With TM, we obtain for cubic TaZrWMo (space group F-43m, no. 216) a V/N of 17.5 Å3/atom.
Calculations on monoclinic Hf2PtSe3STe2 (space group Cm, no. 8) ((001) in-plane biaxial strain of +2%) with SevenNet-l3i5+D3(BJ) (machine-learned potential) (remark: without LO-TO splitting) yield a highest-frequency Γ mode without LO–TO splitting of 296 cm⁻¹.